Calculated properties

Zn at the coincidence interface of Rh(111) with Ta-terminated WC-type TaN(0001), one solute atom per 1.00 nm², matched at 16:13 surface cells, rotated by 13.9°, TaN strained by 1.5% and 1.5% by r²SCAN (remark: this method missed its lab check; an idealized interface, with no sites tried inside the TaN; the host has moments that may be an artifact; the conductor would break within itself first) -> Rice-Wang strengthening energy per solute atom (positive = strengthening, negative = embrittling), solute remaining on the Rh surface -0.46 eV, Δ(2γ_int), solute on the Rh fracture surface -0.07 J m-2
gaseous LaH(NMe2)2, name: bis(dimethylamido)hydridolanthanum by CCSD(T)//ωB97X-D3(BJ) (remark: not checked against measurements) -> vertical ionisation energy (VIE) 7.63 eV, adiabatic IE 6.93 eV, vertical electron affinity 0.32 eV, adiabatic electron affinity (AEA) 0.45 eV, anion vertical detachment energy 0.57 eV
unterminated 4H-SiC(11-20) surface, F atom (bonded to Si of the surface) of reacted HF (split into F (on Si) and H (on C)), coverage 0.93 × 10¹⁴ cm⁻² by r²SCAN on r²SCAN+rVV10 geometries (remark: other products may be lower) -> Bader atomic charge q(F) in the electronic ground state -0.86 e, Bader charge on core-ionised F, counting the hole's positive charge -0.04 e, Bader electron gain ΔN of the adsorbate in response to core ionization (overestimates the transferred charge) 0.18
α-cristobalite SiO2(101) with 4.9 single silanols per nm², band of the rock of CH3 bonded to Si (mixed with the antisymmetric Si-C stretch of CH3 bonded to Si; the 2nd highest in wavenumber of 3 such; 2 modes per cell) at the reacting site before the step O-SiMe3* + [AlMe2(OiPr)]2 → O-Al2Me3(OiPr)2* + SiMe4 (earlier: SiMe3(NMe2) binds at O-H and loses NMe2 as HNMe2), 1.6 nm² cell by PBEsol (remark: not checked against measurements) -> infrared intensity per cell for polarization perpendicular to the surface 0.2 km/mol
amorphous In-Ga mixed oxide with a molar In-to-Ga ratio of 2:1, O atom (bonded to 2 In and 1 Ga; 3.44 Å from the defect) at interstitial H (charge -1; as H on metal; nearest metals In at 1.9 Å, In at 1.9 Å, Ga at 2.3 Å, In at 3.2 Å and Ga at 3.3 Å) by r²SCAN (remark: not checked against measurements; a learned potential made the glass; usually not the lowest form at this charge; without the cell's charged background, about 0.2 eV higher per unit of positive charge; with the core hole its sign may differ) -> O 1s binding energy shift in the initial-state approximation, relative to the O mean in the pristine film 0.09 eV, initial-state oxygen 1s core-electron binding energy minus that of the same atom without the defect 0.08 eV
bare wurtzite ZnO(10-10), ligand transfer O* + TiF4 → O-TiF3* + F*, which hands F to a top Zn atom (originally bonded to 3 O), 1.34 nm² cell by ωB97M-V//r²SCAN+rVV10 (remark: not checked against measurements; a higher saddle may lie on the way; includes a rearrangement of the surface; the ligand ends on another atom; the saddle may be that of another motion) -> Ea,rev 0.95 eV
RuAl [Pm-3m], atomic site-swapping disorder, chemical long-range order 0.51 (1 ordered, 0 random), spin-polarized from a ferromagnetic start by LDA on PBEsol geometries (remark: relaxed without spin) -> N(EF) 0.59 states/(eV atom), ΔE per atom with respect to the ideal crystal 0.261 eV atom⁻¹
amorphous In-Zn mixed oxide with a molar In-to-Zn ratio of 2:1, O atom (bonded to 4 In and 1 Zn; 3.18 Å from the defect) at an O vacancy with one H 2.8 Å away (charge -1; as H on metal; the missing O was bonded to 3 In; the metals nearest to the vacant site are In at 1.4 Å, Zn at 2.0 Å, Zn at 2.4 Å, In at 2.5 Å and Zn at 3.2 Å) by LAK on r²SCAN geometries (remark: such values missed their lab check; a learned potential made the glass; the structure isn't a minimum in HSE06; it may ionize in a larger cell; metals trap two of the electrons, and in HSE06 such forms are almost never as stable as charge +1) -> ¹⁷O quadrupole coupling C_Q (eQV_zz/h) -1.55 MHz